Q: What does r²SCAN give for K3Lu(BO3)2 (No. 58)?
A: The conduction-band density-of-states effective mass is 0.57 m0, the effective density of states in the conduction band at 300 K is 1.1e+19 per cm³, the energy of the next conduction band above the lowest one is 0.88 eV, the mh is 2.4 m0, the hole density-of-states effective mass is 3.1 m0 and the effective density of states at the valence band edge at 300 K is 1.4e+20 per cm³.

Q: What does r²SCAN+rVV10 give for Cs2AgCuCl4 (No. 70)?
A: The conduction-band density-of-states effective mass is 0.44 m0, the effective density of states in the conduction band at 300 K is 7.2e+18 per cm³, the energy of the next conduction band above the lowest one is 0.72 eV, the mh is 26 m0, the hole density-of-states effective mass is 21 m0 and the effective density of states at the valence band edge at 300 K is 2.4e+21 per cm³.

Q: What does r²SCAN+rVV10 give for 2H-tantalum disulphide?
A: The conduction-band density-of-states effective mass is 6.7 m0, the effective density of states in the conduction band at 300 K is 4.4e+20 per cm³, the gap to the next-higher conduction band in the same spin channel is 0.00 eV, the mh is 1.5 m0, the hole density-of-states effective mass is 3.6 m0 and the effective density of states at the valence band edge at 300 K is 1.7e+20 per cm³.

Q: What does r²SCAN+U give for NaV4O8 (Cm)?
A: The conduction-band density-of-states effective mass is 9.1 m0, the effective density of states in the conduction band at 300 K is 6.9e+20 per cm³, the gap to the next-higher conduction band in the same spin channel is 0.07 eV, the energy of the opposite-spin conduction band minimum above the CBM is 0.83 eV, the mh is 8.7 m0 and the hole density-of-states effective mass is 9.2 m0.

Q: What does r²SCAN+rVV10 give for cadmium monosulfide (CdS) (No. 160)?
A: The conduction-band density-of-states effective mass is 0.16 m0, the effective density of states in the conduction band at 300 K is 1.6e+18 per cm³, the energy of the next conduction band above the lowest one is 1.08 eV, the mh is 1.2 m0, the hole density-of-states effective mass is 1.9 m0 and the effective density of states at the valence band edge at 300 K is 6.7e+19 per cm³.
In the lab, CdS (wurtzite, zincblende) shows a hole mass of 0.8 m_e (300 K).

Q: What does r²SCAN give for potassium aurate(III) (KAuO2) (No. 47)?
A: The conduction-band density-of-states effective mass is 1.7 m0, the effective density of states in the conduction band at 300 K is 5.4e+19 per cm³, the energy of the next conduction band above the lowest one is 3.91 eV, the mh is 1.9 m0, the hole density-of-states effective mass is 2.0 m0 and the effective density of states at the valence band edge at 300 K is 7e+19 per cm³.

Q: What does r²SCAN+rVV10 give for RbAg2TeCl8 (P-1)?
A: The conduction-band density-of-states effective mass is 7.1 m0, the effective density of states in the conduction band at 300 K is 4.8e+20 per cm³, the gap to the next-higher conduction band in the same spin channel is 2.05 eV, the mh is 0.97 m0, the hole density-of-states effective mass is 5.2 m0 and the effective density of states at the valence band edge at 300 K is 3e+20 per cm³.

Q: What does r²SCAN give for Ba2SrPuO6 (No. 14)?
A: The conduction-band density-of-states effective mass is 29 m0, the effective density of states in the conduction band at 300 K is 4e+21 per cm³, the gap to the next-higher conduction band in the same spin channel is 0.00 eV, the mh is 7.8 m0, the hole density-of-states effective mass is 6.7 m0 and the effective density of states at the valence band edge at 300 K is 4.4e+20 per cm³.

Q: What does r²SCAN+rVV10 give for Eu(H2SO4)2(HSO4)2 (No. 2)?
A: The conduction-band density-of-states effective mass is 0.36 m0, the effective density of states in the conduction band at 300 K is 5.4e+18 per cm³, the gap to the next-higher conduction band in the same spin channel is 1.16 eV, the energy of the opposite-spin conduction band minimum above the CBM is 0.12 eV, the hole density-of-states effective mass is 23 m0 and the effective density of states at the valence band edge at 300 K is 2.7e+21 per cm³.

Task: estimate the r²SCAN result for calcium monoaluminate (CaAl2O4) (No. 11).
Answer: conduction-band density-of-states effective mass 3.1 m0, effective density of states in the conduction band at 300 K 1.4e+20 per cm³, energy of the next conduction band above the lowest one 0.63 eV, mh 1.3 m0, hole density-of-states effective mass 3.0 m0 and effective density of states at the valence band edge at 300 K 1.3e+20 per cm³

Q: What does r²SCAN+rVV10 give for CsThBS4 (No. 11)?
A: The conduction-band density-of-states effective mass is 5.7 m0, the effective density of states in the conduction band at 300 K is 3.4e+20 per cm³, the energy of the next conduction band above the lowest one is 0.18 eV, the mh is 1.1 m0, the hole density-of-states effective mass is 3.9 m0 and the effective density of states at the valence band edge at 300 K is 1.9e+20 per cm³.

Task: estimate the r²SCAN+rVV10 result for RbBeP (No. 12).
Answer: conduction-band density-of-states effective mass 3.8 m0, effective density of states in the conduction band at 300 K 1.8e+20 per cm³, energy of the next conduction band above the lowest one 0.15 eV, mh 0.54 m0, hole density-of-states effective mass 4.8 m0 and effective density of states at the valence band edge at 300 K 2.6e+20 per cm³

Task: estimate the r²SCAN result for K3Ac2BiO6 (No. 12).
Answer: conduction-band density-of-states effective mass 12 m0, effective density of states in the conduction band at 300 K 1e+21 per cm³, energy of the next conduction band above the lowest one 0.07 eV, mh 7.4 m0, hole density-of-states effective mass 11 m0 and effective density of states at the valence band edge at 300 K 9.7e+20 per cm³

Q: What does r²SCAN+U give for Ba3CrO5 (No. 140)?
A: The conduction-band density-of-states effective mass is 1.3 m0, the effective density of states in the conduction band at 300 K is 3.6e+19 per cm³, the gap to the next-higher conduction band in the same spin channel is 0.74 eV, the mh is 20 m0, the hole density-of-states effective mass is 19 m0 and the effective density of states at the valence band edge at 300 K is 2.1e+21 per cm³.

Q: What does r²SCAN give for La2OS2 (No. 72)?
A: The conduction-band density-of-states effective mass is 0.50 m0, the effective density of states in the conduction band at 300 K is 8.9e+18 per cm³, the energy of the next conduction band above the lowest one is 1.41 eV, the mh is 1.0 m0, the hole density-of-states effective mass is 1.9 m0 and the effective density of states at the valence band edge at 300 K is 6.7e+19 per cm³.

Q: What does r²SCAN give for Cs2CdH4 (No. 62)?
A: The conduction-band density-of-states effective mass is 1.5 m0, the effective density of states in the conduction band at 300 K is 4.4e+19 per cm³, the energy of the next conduction band above the lowest one is 0.00 eV, the mh is 2.9 m0, the hole density-of-states effective mass is 7.0 m0 and the effective density of states at the valence band edge at 300 K is 4.7e+20 per cm³.